Formula	Space group	Case	Theory	Remark	Result
Zn4Se3SF4	P1, #1	-	r2SCAN	doubtful	hole mass (harmonic mean over directions) 1.195 m_e
BaSrPt2Ge6	Amm2	-	r2SCAN+rVV10	doubtful: it includes the strain energy of another functional's geometry	formation energy -0.69 eV/atom
SnSi2	Imma, #74	under biaxial strain of -0.75% in the (001) plane	optB88-vdW	-	density of states within about 0.2 eV of the Fermi level 0.119 states/eV per atom
MnSr2SeO6	I4/m, #87	-	vdW-DF2	not the ground state	largest spin moment on one atom 2.711 μB